DFT results

Task: estimate the vdW-DF-C09 result for AuCuInSn3 (P3m1).
Answer: density of states within about 0.4 eV of the Fermi level 0.389 states/eV per atom

Q: What does PBEsol give for Y substituting for La in La2Rh2In (P4/mbm) (1 in 12)?
A: The density of states within about 0.4 eV of the Fermi level is 0.648 states/eV per atom.

Q: What does r2SCAN give for EuCr2As2 (Immm)?
A: The density of states within about 0.4 eV of the Fermi level is 1.070 states/eV per atom and the largest spin moment on one atom is 6.858 μB.

Q: What does TM give for tin replacing gallium (Sn_{Ga}) (site 2 of 2) in MgScIr₄Ga₂ (No. 123) (25% Sn)?
A: The density of states within about 0.4 eV of the Fermi level is 0.161 states/eV per atom.

Q: What does HLE17 give for NbPt₂Se₃Te₃ (No. 8)?
A: The density of states within about 0.4 eV of the Fermi level is 0.594 states/eV per atom.

Q: What does AM05 give for a neutral native phosphorus interstitial (Pᵢ) in La₆AsP₂Te₃ (No. 2) (36-atom cell)?
A: The density of states within about 0.4 eV of the Fermi level is 0.415 states/eV per atom.

Task: estimate the r2SCAN+D3(BJ) result for a neutral S-on-Ta antisite (site 1 of 2) in Ta2MoVS8 (Pmm2) (24-atom cell).
Answer: density of states within about 0.4 eV of the Fermi level 0.298 states/eV per atom, spin polarisation near the Fermi level -16.60 %, net spin moment of the cell 4.284 μB and largest spin moment on one atom 1.302 μB

Task: estimate the r2SCAN result for WTiC2 (Pmm2).
Answer: density of states within about 0.4 eV of the Fermi level 0.694 states/eV per atom

Q: What does PBEsol give for copper replacing nickel (Cu_{Ni}) in RuCoNi (No. 107) (1 in 9)?
A: The density of states within about 0.4 eV of the Fermi level is 1.434 states/eV per atom, the spin polarisation near the Fermi level is -7.96 %, the net spin moment of the cell is 10.24 μB and the largest spin moment on one atom is 0.889 μB.

Q: What does r2SCAN give for gallium replacing indium (Ga_{In}) in CuInSn₂ (No. 123) (25% Ga) (remark: doubtful: the k-mesh, or the interpolation on it, may be too coarse)?
A: The density of states within about 0.4 eV of the Fermi level is 0.391 states/eV per atom.

Q: What does optB88-vdW give for Ca2La2Pd2CuAg (Cm)?
A: The density of states within about 0.4 eV of the Fermi level is 0.693 states/eV per atom and the energy of mixing from CaLaPdCu and CaLaPdAg in the Amm2 structure is 3.623 meV/atom.

Q: What does PBEsol give for platinum replacing rhodium (Pt_{Rh}) (next to 12 Ir) in Ir₇Rh₃ (No. 2) (1 in 9)?
A: The density of states within about 0.4 eV of the Fermi level is 1.077 states/eV per atom.

Q: What does WC give for Ag₇AuCuSn₂ (No. 8)?
A: The density of states within about 0.4 eV of the Fermi level is 0.287 states/eV per atom.

Q: What does PBEsol give for Mn₅PtNi₆ (No. 47)?
A: The density of states within about 0.4 eV of the Fermi level is 0.987 states/eV per atom, the spin polarisation near the Fermi level is 24.70 % and the largest spin moment on one atom is 3.436 μB.

Task: estimate the rev-vdW-DF2 result for a neutral missing lutetium atom (V_{Lu}) in LuB₂C (No. 55) (32-atom cell).
Answer: density of states within about 0.4 eV of the Fermi level 0.181 states/eV per atom

Task: estimate the r2SCAN result for molybdenum replacing hafnium (Mo_{Hf}) in Hf₂Zr₃CrN₆ (No. 164) (1 in 6).
Answer: density of states within about 0.4 eV of the Fermi level 0.294 states/eV per atom, spin polarisation near the Fermi level -6.37 % and largest spin moment on one atom 2.308 μB

Task: estimate the TASK result for molybdenum replacing titanium (Mo_{Ti}) in ScHfTi₂Sb₂ (No. 107) (1 in 10).
Answer: density of states within about 0.4 eV of the Fermi level 0.652 states/eV per atom

Q: What does GAM give for Al substituting for Si in Fe5Si (P-3m1) (1 in 6)?
A: The density of states within about 0.4 eV of the Fermi level is 0.683 states/eV per atom, the spin polarisation near the Fermi level is -39.82 %, the net spin moment of the cell is 71.71 μB and the largest spin moment on one atom is 2.585 μB.

Task: estimate the r2SCAN result for a neutral missing palladium atom (V_{Pd}) (site 1 of 3) in Pd₅Sn (No. 65) (36-atom cell).
Answer: density of states within about 0.4 eV of the Fermi level 0.649 states/eV per atom

Q: What does HSE06 give for ZrMn2B2 (I4/mmm)?
A: The density of states within about 0.4 eV of the Fermi level is 0.365 states/eV per atom, the spin polarisation near the Fermi level is -11.49 % and the largest spin moment on one atom is 3.045 μB.

Q: What does OFR2 give for TlPdF3 (Pm-3m)?
A: The density of states within about 0.4 eV of the Fermi level is 0.275 states/eV per atom.

Q: What does r2SCAN+SOC give for a neutral missing silver atom (V_{Ag}) in Ag₄BiSb (No. 216) (24-atom cell)?
A: The density of states within about 0.4 eV of the Fermi level is 0.394 states/eV per atom.

Task: estimate the WC result for aluminum replacing cobalt (Al_{Co}) in Sr₂CoO₂Cl₂ (No. 139) (1 in 5).
Answer: density of states within about 0.4 eV of the Fermi level 0.311 states/eV per atom, spin polarisation near the Fermi level -78.12 %, net spin moment of the cell 9.47 μB and largest spin moment on one atom 2.091 μB

Task: estimate the PBEsol result for SrAuAg (No. 62) (remark: doubtful).
Answer: density of states within about 0.4 eV of the Fermi level 0.369 states/eV per atom